Computed values

Q: What does r²SCAN give for cleavage along the (100) plane of VC in Fm-3m (vanadium and carbon in the top layer of each fracture surface, split between planes spaced 2.07 Å apart)?
A: The rigid separation energy (at a rigid opening of 1.05 Å) is 2.510 J/m², the rigid separation energy (at a rigid opening of 1.4 Å) is 2.916 J/m², the rigid separation energy (at a rigid opening of 1.9 Å) is 3.223 J/m², the rigid separation energy (at a rigid opening of 2.6 Å) is 3.418 J/m², the rigid separation energy (at a rigid opening of 3.6 Å) is 3.514 J/m² and the rigid separation energy (rigidly separated, far apart) is 3.544 J/m².

Q: What does r²SCAN give for (10-10) cleavage with S replacing N atoms at the fracture plane in AlN in P6_3mc (wurtzite-type, 1 S per 4 planar primitive cells (1.62 at./nm²), electrically neutral cell, fracture through the 1.79 Å gap between atomic planes, Al and N in the outermost layer of each face)?
A: The rigid separation energy (at a rigid opening of 0.25 Å) is 0.532 J/m², the rigid separation energy (at a rigid opening of 0.45 Å) is 1.303 J/m², the rigid separation energy (at a rigid opening of 0.65 Å) is 2.091 J/m², the rigid separation energy (at a rigid opening of 0.9 Å) is 2.943 J/m², the rigid separation energy (at a rigid opening of 1.4 Å) is 4.061 J/m² and the rigid separation energy (at a rigid opening of 2.2 Å) is 4.752 J/m².

Task: estimate the r²SCAN result for (0001) cleavage with Pd replacing Ru atoms at the fracture plane in Ru in P6_3/mmc (3.95 Pd atoms/nm² (1 per 4 primitive surface cells), charge-neutral supercell, cleaved between atomic layers 2.13 Å apart).
Answer: rigid separation energy (at a rigid opening of 2.2 Å) 4.867 J/m² and rigid separation energy (rigidly separated, far apart) 5.310 J/m²

Q: What does r²SCAN give for cleavage along the (100) plane of NiSi2 in Fm-3m (fluorite structure, cleaved between atomic planes 1.35 Å apart, one face Si-terminated and the other Ni-terminated)?
A: The rigid separation energy (at a rigid opening of 0.15 Å) is 0.114 J/m², the rigid separation energy (at a rigid opening of 0.3 Å) is 0.392 J/m², the rigid separation energy (at a rigid opening of 0.45 Å) is 0.757 J/m², the rigid separation energy (at a rigid opening of 0.53 Å) is 0.969 J/m², the rigid separation energy (at a rigid opening of 0.6 Å) is 1.155 J/m² and the rigid separation energy (at a rigid opening of 0.8 Å) is 1.644 J/m².

Task: estimate the r²SCAN result for cleavage through a sheet of Mn on Ti sites in the (100) plane of TiN in Fm-3m (2.79 Mn per nm² or 1 per 4 primitive cells of the plane, neutral cell, cut between atomic planes 2.12 Å apart, with Ti and N outermost on both sides).
Answer: rigid separation energy (at a rigid opening of 2.2 Å) 3.115 J/m² and rigid separation energy (rigidly separated, far apart) 3.369 J/m²

Task: estimate the r²SCAN result for cleavage along the (211) plane of SrO in Fm-3m (strontium and oxygen in the top layer of each fracture surface, split between planes spaced 1.05 Å apart).
Answer: rigid separation energy (at a rigid opening of 1.05 Å) 1.838 J/m², rigid separation energy (at a rigid opening of 1.4 Å) 2.583 J/m², rigid separation energy (at a rigid opening of 1.9 Å) 3.446 J/m², rigid separation energy (at a rigid opening of 2.6 Å) 4.250 J/m², rigid separation energy (at a rigid opening of 3.6 Å) 4.817 J/m² and rigid separation energy (rigidly separated, far apart) 5.059 J/m²

Task: estimate the r²SCAN result for (111) cleavage with Re replacing Ir atoms at the fracture plane in Ir in Fm-3m (3.91 Re atoms/nm² (1 per 4 primitive surface cells), charge-neutral supercell, cleaved between atomic layers 2.22 Å apart).
Answer: rigid separation energy (rigidly separated, far apart) 5.450 J/m²

Task: estimate the r²SCAN result for (111) cleavage with N replacing Si atoms at the fracture plane in CoSi2 in Fm-3m (fluorite prototype, 2.05 N/nm² or 1 per 4 primitive cells in the plane, uncharged cell, cleavage between planes with d = 1.53 Å, Si outermost on both fracture surfaces) (remark: r2SCAN probably overstates the clean faces' magnetism).
Answer: rigid separation energy (rigidly separated, far apart) 3.467 J/m²

Q: What does r²SCAN give for cleavage on the (010) plane of TiSi in Pnma (FeB-type structure, axes b < c < a, cut between atomic planes 1.82 Å apart, with Ti and Si outermost on both sides)?
A: The rigid separation energy (at a rigid opening of 1.4 Å) is 3.410 J/m², the rigid separation energy (at a rigid opening of 1.9 Å) is 3.904 J/m², the rigid separation energy (at a rigid opening of 2.6 Å) is 4.225 J/m², the rigid separation energy (at a rigid opening of 3.6 Å) is 4.386 J/m² and the rigid separation energy (rigidly separated, far apart) is 4.448 J/m².

Q: What does r²SCAN give for cleavage on the (0001) plane of InGaZnO4 in R3m (cation-ordered R3m structure, cut between atomic planes 1.96 Å apart, with O outermost on one side and Ga and O on the other)?
A: The rigid separation energy (at a rigid opening of 1.05 Å) is 2.433 J/m², the rigid separation energy (at a rigid opening of 1.4 Å) is 3.014 J/m², the rigid separation energy (at a rigid opening of 1.9 Å) is 3.468 J/m², the rigid separation energy (at a rigid opening of 2.6 Å) is 3.774 J/m² and the rigid separation energy (at a rigid opening of 3.6 Å) is 3.987 J/m².

Q: What does r²SCAN give for (100) cleavage with Ti replacing Cu atoms at the fracture plane in Cu in Fm-3m (3.92 Ti atoms/nm² (1 per 4 primitive surface cells), charge-neutral supercell, cleaved between atomic layers 1.79 Å apart)?
A: The rigid separation energy (rigidly separated, far apart) is 3.709 J/m².

Q: What does PBEsol give for cleavage along a (0001) plane decorated with F interstitials in Co in P6_3/mmc (4.78 F atoms/nm² (1 per 4 primitive surface cells), charge-neutral supercell, cleaved between atomic layers 1.98 Å apart)?
A: The rigid separation energy (at a rigid opening of 2.2 Å) is 1.768 J/m² and the rigid separation energy (rigidly separated, far apart) is 1.895 J/m².

Q: What does r²SCAN give for cleavage along the (100) plane of BeSe in F-43m (interlayer spacing 1.29 Å at the cut, Se termination on one face and Be on the other)?
A: The rigid separation energy (at a rigid opening of 1.05 Å) is 2.533 J/m², the rigid separation energy (at a rigid opening of 1.4 Å) is 3.533 J/m², the rigid separation energy (at a rigid opening of 1.9 Å) is 4.437 J/m², the rigid separation energy (at a rigid opening of 2.6 Å) is 4.868 J/m² and the rigid separation energy (at a rigid opening of 3.6 Å) is 5.019 J/m².

Task: estimate the r²SCAN result for cleavage on the (11-20) plane of Ti in P63/mmc (cut between atomic planes 1.47 Å apart) (remark: in r2SCAN the structure is unstable, or nearly so, even before it's strained; r2SCAN probably overstates the clean faces' magnetism).
Answer: rigid separation energy (at a rigid opening of 0.15 Å) 0.080 J/m², rigid separation energy (at a rigid opening of 0.3 Å) 0.277 J/m², rigid separation energy (at a rigid opening of 0.65 Å) 0.934 J/m², rigid separation energy (at a rigid opening of 0.8 Å) 1.192 J/m², rigid separation energy (at a rigid opening of 1.05 Å) 1.669 J/m² and rigid separation energy (at a rigid opening of 1.4 Å) 2.286 J/m²

Task: estimate the r²SCAN result for cleavage along the (10-10) plane of Sc in P6_3/mmc (split where the atomic layer spacing is 1.92 Å) (remark: a lower, probably false magnetic state was set aside).
Answer: rigid separation energy (at a rigid opening of 1.05 Å) 0.942 J/m², rigid separation energy (at a rigid opening of 1.4 Å) 1.348 J/m², rigid separation energy (at a rigid opening of 1.9 Å) 1.825 J/m², rigid separation energy (at a rigid opening of 2.6 Å) 2.263 J/m², rigid separation energy (at a rigid opening of 3.6 Å) 2.549 J/m² and rigid separation energy (rigidly separated, far apart) 2.680 J/m²